DFT results

Formula; Symmetry; Theory; Remark; Formation energy referenced to the R3m phases of In4GaAs5 and Al4GaAs5 [meV/atom]
ordered Al0.4In0.4Ga0.2As; Pm, no. 6; PBE+D3(BJ); doubtful: it includes the strain energy of another functional's geometry; 6.858